DFT results

We ran PBEsol on HSE06 geometries on a C-on-Si substitution in low quartz (SiO2) (charge +1, spin 1/2, about C1 symmetry, nucleus: O with 1 Si at 1.66 Å, with the most spin) and found that its isotropic hyperfine parameter a for ¹⁷O is -21.6 MHz, its uniaxial hyperfine constant b of the oxygen-17 nucleus (A∥ = a + 2b) is -119 MHz, its e²qQ/h for ¹⁷O is -13.8 MHz and its site spin magnetisation (Voronoi-cell integration) is 0.829 electrons.

We ran DD-PBE0 on HSE06 geometries on a F-on-O substitution complexed with a F-on-O substitution in monoclinic HfO2 (P21/c) (charge -1, spin 1/2, on the O site with 3 Hf at a mean 2.08 Å and the O site with 3 Hf at a mean 2.08 Å, about C1 symmetry, nucleus: O with 3 Hf at 2.02 to 2.09 Å, 3.64 Å from the atom with the most spin) and found that its isotropic hyperfine parameter a for ¹⁷O is -13.0 MHz, its uniaxial hyperfine constant b of the oxygen-17 nucleus (A∥ = a + 2b) is -4.87 MHz, its e²qQ/h for ¹⁷O is 0.97 MHz and its site spin magnetisation (Voronoi-cell integration) is 0.063 electrons.

When a Si-on-Al substitution complexed with interstitial H in alpha-Al2O3 (charge -1, spin 1/2, about C3 symmetry, nucleus: O with 4 Al at 1.85 to 1.98 Å, 3.94 Å from the atom with the most spin, mean of 3 alike) is calculated with r²SCAN on HSE06 geometries (remark: in a test radical the isotropic part was over 25% off the all-electron value), the isotropic hyperfine parameter a for ¹⁷O is -5.20 MHz and the uniaxial hyperfine constant b of the oxygen-17 nucleus (A∥ = a + 2b) is -0.45 MHz.